First-principles data

[RPBE] Cd3STeSe [#25], 2 + 2 superlattice: electron effective mass m* = 0.09 mₑ
[DFT-r2SCAN] Bi2ScAlO6 [#160], 1 + 1 superlattice: electron effective mass m* = 0.40 mₑ
[DFT-PBEsol] Mg3Zn3SSe5 [#8], 1 + 1 superlattice: electron effective mass m* = 0.14 mₑ
[DFT-r2SCAN] CsKPtC2 [#10], 1 + 1 superlattice: electron effective mass m* = 0.26 mₑ
[DFT-PBE] ZnCdTe2 [P3m1], 2 + 2 superlattice: electron effective mass m* = 0.06 mₑ
[DFT-PBEsol] SrSO3 [#11]: electron effective mass m* = 1.02 mₑ
[DFT-PBE] RbLaHfZrO6 [#38], 2 + 2 superlattice: electron effective mass m* = 0.76 mₑ
[DFT-PBEsol] MgCdZn2O4 [Pm], 2 + 2 superlattice: electron effective mass m* = 0.16 mₑ